TM predicts that Co substituting for Sn in pyrite-type SnO2 [Pa-3] (1 in 8) (remark: doubtful: it includes the strain energy of another functional's geometry) has a substitution energy E_sub of 4.01 eV.